DFT results

Q: What does PBEsol give for the (001) facet of tetragonal Co8 In1 (space group I4/mmm, #139) (film 7.1 angstroms in thickness)?
A: The computed band gap is 0.00 eV.

Task: estimate the r2SCAN result for cubic Co1 P1 Se1 (space group P2₁3, #198).
Answer: computed band gap 1.10 eV

Task: estimate the HSE06 result for the (110) facet of tetragonal Mo4 Ta1 W2 (space group I4mm, #107) (film 8.9 angstroms in thickness).
Answer: computed band gap 0.00 eV

Task: estimate the r2SCAN+SOC result for the (110) facet of cubic Cu1 La1 Pd1 Y1 (space group F-43m, #216) (film 5.0 angstroms in thickness).
Answer: computed band gap 0.00 eV

Q: What does LDA give for the (100) facet of tetragonal Au1 Cu1 Ni2 (space group I-4m2, #119) (film 7.3 angstroms in thickness)?
A: The computed band gap is 0.00 eV.

Task: estimate the HSE12s result for the (11-20) surface of Zr4GaSnC2 (space group P-6m2) (6.6 Å film).
Answer: computed band gap 0.00 eV

Task: estimate the HSE06 result for the (100) surface of GeSiC (space group I-4m2) (6.6 Å film).
Answer: computed band gap 0.00 eV

Task: estimate the HSE06 result for the (010) facet of orthorhombic ordered Cd₀.₂Zn₀.₈Se₀.₈Te₀.₂ (space group Imm2, #44) (film 8.2 angstroms in thickness).
Answer: computed band gap 1.93 eV

Task: estimate the r2SCAN result for the (110) facet of tetragonal AgInSe₂ (film 4.3 angstroms in thickness).
Answer: computed band gap 2.23 eV
In experiments on bulk AgInSe2 (chalcopyrite, I-42d), the band gap is 1.24 eV (300 K).

Task: estimate the HSE06 result for a slab model of the (001) surface of Sn1 Ta1 (thickness ~11 Å, Ga replacing the outermost Sn atoms).
Answer: computed band gap 0.00 eV

Task: estimate the HSE06 result for the (11-20) surface of SrMgZn (space group P-6m2) (4.8 Å film).
Answer: computed band gap 0.00 eV

Q: What does PBEsol give for trigonal Ge1 Mn2 Rh3 (space group P-3m1, #164)?
A: The computed band gap is 0.00 eV.